First-principles data

r2SCAN predicts that a Ga atom (with a share of the trapped electrons; neighbours O at 1.86 and 1.87 Å; nearest metal Ga at 2.56 Å; 3.53 Å from the defect) at an O vacancy holding one H (charge -1; as H on metal; the missing O was bonded to 1 Ga and 2 Zn; nearest metals Ga at 1.8 Å, Zn at 2.0 Å, Zn at 2.7 Å, Ga at 3.0 Å and Ga at 3.3 Å) in non-crystalline InGaZnO4 formed by cooling at 3 kelvin per picosecond (remark: such values missed their lab check; a learned potential made the glass; metals trap two of the electrons, and in HSE06 such forms are almost never as stable as charge +1; includes a lasting rearrangement of the glass) has a C_Q(⁷¹Ga) of 50.7 MHz and a quadrupolar asymmetry of 0.43.